DFT results

NaGdCu6O8 (space group No. 200) was studied in r2SCAN, where its net magnetic moment equals 0.0 μB/atom.

Sr2CoPdO5 (space group No. 36) was studied in r2SCAN+U, where its net magnetic moment equals 0.0 μB/atom.